Compound, Symmetry, Method, Result
Ti6GeC3, "P21/m, monoclinic", r2SCAN, average Bader volume per Ti atom 10.8 Å³; average Bader volume per Ge atom 24.4 Å³; average Bader volume per C atom 13.8 Å³
rubidium hexachloroplatinate(IV), "Fm-3m, cubic", r2SCAN+rVV10, average Bader volume per Rb atom 26.2 Å³; average Bader volume per Pt atom 14.1 Å³; average Bader volume per Cl atom 28.3 Å³
ordered Ta2In0.5Al0.5C, "P-6m2, hexagonal", r2SCAN, average Bader volume per Ta atom 14.8 Å³; average Bader volume per In atom 21.3 Å³; average Bader volume per Al atom 16.7 Å³; average Bader volume per C atom 10.9 Å³
LaCoSiN, "P4/nmm, tetragonal", r2SCAN, average Bader volume per La atom 19.4 Å³; average Bader volume per Co atom 14.1 Å³; average Bader volume per Si atom 10.9 Å³; average Bader volume per N atom 15.8 Å³
BaCo2(PO4)2, "P-3, trigonal", r2SCAN+U, average Bader volume per Ba atom 25.6 Å³; average Bader volume per Co atom 11.8 Å³; average Bader volume per P atom 2.8 Å³; average Bader volume per O atom 16.9 Å³
Li4NiCo3(PO4)4, Pm, r2SCAN+U, average Bader volume per Li atom 3.0 Å³; average Bader volume per Ni atom 9.2 Å³; average Bader volume per Co atom 9.6 Å³; average Bader volume per P atom 2.8 Å³; average Bader volume per O atom 13.8 Å³
ZnCoAs2O7, "P21/c, monoclinic", r2SCAN+U, average Bader volume per Zn atom 9.3 Å³; average Bader volume per Co atom 10.6 Å³; average Bader volume per As atom 7.4 Å³; average Bader volume per O atom 14.2 Å³
Y-Ir-Pd-In compound Y3Ir2PdIn3, "P-62m, hexagonal", r2SCAN, average Bader volume per Y atom 15.3 Å³; average Bader volume per Ir atom 29.1 Å³; average Bader volume per Pd atom 22.6 Å³; average Bader volume per In atom 21.7 Å³